Simulation summary

crystal	symmetry	method	range-separation parameter μ [Å⁻¹]
lithium thiogallate	I-42d	a fit to the RPA's screening (on r2SCAN's bands)	1.22
KBaBiCl6	P-31c	a fit to the RPA's screening (on r2SCAN's bands)	1.18
Cs2TlCl3	P-3m1	a fit to the RPA's screening (on r2SCAN's bands)	1.24
LaLuO3	R3c	a fit to the RPA's screening (on r2SCAN's bands)	1.42
thallium indium disulfide	C2/c	a fit to the RPA's screening (on r2SCAN's bands)	1.17
NaInSe2	R-3m	a fit to the RPA's screening (on r2SCAN's bands)	1.20
LuAP perovskite	-	a fit to the RPA's screening (on r2SCAN's bands)	1.52
Na3BP2	C2/c	a fit to the RPA's screening (on r2SCAN's bands)	1.07
TlHg2SbTe4	R-3m	a fit to the RPA's screening (on r2SCAN's bands)	1.13
Sr2BN2(N3)	R-3m	a fit to the RPA's screening (on r2SCAN's bands)	1.26
GaAlGe2Te2	P-3m1	a fit to the RPA's screening (on r2SCAN's bands)	1.14
Cs2SiP2	Ibam	a fit to the RPA's screening (on r2SCAN's bands)	1.14
NaAg3S2	Fd-3m	a fit to the RPA's screening (on r2SCAN's bands)	1.30
CaPbCdCl6	P-6	a fit to the RPA's screening (on r2SCAN's bands)	1.32
Rb3As7	P21	a fit to the RPA's screening (on r2SCAN's bands)	1.12
NaMgH3	Pnma	a fit to the RPA's screening (on r2SCAN's bands)	1.15